Calculated properties

At the HSE06 level, hexagonal LaNiBi in P6₃/mmc, hexagonal shows an incompressibility of 79 GPa.

At the HSE06 level, rhombohedral CdZn₃S₃Se in R3m, rhombohedral shows an a-axis lattice constant of 3.957 Å, a unit-cell edge length c of 39.10 Å, a D_calc of 4.545 g/cm3, a mean distance to the closest neighbouring atom of 2.389 Å, a shortest Se–neighbor distance in the first coordination shell of 2.446 Å and a distance from selenium to the furthest atom in its first coordination sphere of 2.469 Å.

According to HSE06, monoclinic Y₃Hf₂ZrP₆ in C2/m, monoclinic has a theoretical band gap of 0.00 eV.

According to rMS-RPBEl, Ni2Al in Cmc21 has a volume of 11.8 Å3/atom.